r²SCAN predicts that Ru on Ga's site in wurtzite GaN in P63mc (charge +1, atom: N with 1 Ru at 1.95 Å and 3 Ga at 1.98 to 1.99 Å, 1.9 Å from the defect) has a net Bader charge on N in the ground state of -1.40 e and a change in N Bader charge relative to the perfect crystal of 0.21 e. r2SCAN on r2SCAN+rVV10 geometries predicts that an N atom (in C9H23HfN3; bonded to 2 C and Hf; accepting an H bond from O; one of 2 alike) of the adsorbed product of the step O-Hf(NEtMe)3* + H → O-Hf(NEtMe)2(NMeCHMe)* + H2 (earlier: Hf(NEtMe)4 binds at O-H and loses NEtMe as HNEtMe) on α-cristobalite SiO2(101) with 4.9 single silanols per nm² (coverage 0.61 per nm²) (remark: the product may have lower forms) has a net Bader charge of the nitrogen atom in the ground state of -1.29 e, a final-state partial charge on N from Bader analysis, including the charge of the core hole of -1.20 e, a gain in QTAIM electron population of the adsorbate due to the core hole (exaggerates the charge transfer) of 0.15 and a full span of initial-state N 1s XPS shifts within the set of like atoms (highest − lowest) of 0.35 eV. r²SCAN predicts that the V_N–Ge_Al center in aluminum nitride (charge state +2) has a ⟨q_Bader⟩ over 3 N atoms at 2.4 Å from the defect centre of -2.14 e, a ⟨q_Bader⟩ over 2 Al atoms at 2.5 Å from the defect centre of 2.29 e, a QTAIM charge of a single Al atom 2.7 Å away from the defect centre of 2.35 e, a QTAIM charge of a single Al atom 2.9 Å away from the defect centre of 2.42 e, a QTAIM charge of a single N atom 3.0 Å away from the defect centre of -2.41 e and a ⟨q_Bader⟩ over 3 N atoms at 3.2 Å from the defect centre of -2.41 e. r²SCAN predicts that the N_O–Ge_Zr center in monoclinic zirconium oxide (charge -1, on the O site with 4 Zr at 2.15 to 2.27 Å, atom: N with 1 Ge at 1.87 Å and 3 Zr at 2.23 to 2.42 Å, part of the defect) has a net Bader charge on N in the ground state of -1.60 e. r2SCAN on r2SCAN+rVV10 geometries predicts that an N atom (bonded to O and N, and to 2 Mo of the surface) of intact adsorbed N2O on Mo(110) with one threefold-site O atom per two top-layer Mo atoms (2×1 periodicity) (θ = 0.89 nm⁻²) (remark: at best metastable, as a reacted form is lower) has a net Bader charge of the nitrogen atom in the ground state of -0.16 e, a final-state partial charge on N from Bader analysis, including the charge of the core hole of -0.46 e and a gain in QTAIM electron population of the adsorbate due to the core hole (exaggerates the charge transfer) of 0.94. r2SCAN on r2SCAN+rVV10 geometries gives an N atom (bonded to 2 C and Hf) of intact adsorbed Hf(NMe2)4 on pristine ruthenium (0001) substrate (θ = 0.99 nm⁻²) a net Bader charge of the nitrogen atom in the ground state of -1.29 e. r²SCAN gives an N atom (bonded to 5 Ti at 1.89 to 2.33 Å and 1 Al at 2.28 Å; bonded to the added Al; 0.3 Å into the electrode from the electrode's outer plane) at Al on N's site (in the electrode's outer plane) in a stack of monoclinic HfO2(010) between TiN(001) electrodes with 7.5 more O per nm² (remark: one small model of the interface; includes a wider rearrangement of the stack; atoms move off their sites) a ground-state net Bader charge on the nitrogen atom of -1.76 e. r2SCAN on r2SCAN+rVV10 geometries predicts that an N atom (bonded to 2 C and Si, and to Si of the surface) of intact adsorbed SiMe3(NMe2) on Si(100)-(2×1) with the dangling bond of every dimer atom saturated by one F (θ = 0.85 nm⁻²) has a net Bader charge of the nitrogen atom in the ground state of -1.56 e, a final-state partial charge on N from Bader analysis, including the charge of the core hole of -1.36 e and a gain in QTAIM electron population of the adsorbate due to the core hole (exaggerates the charge transfer) of 0.20.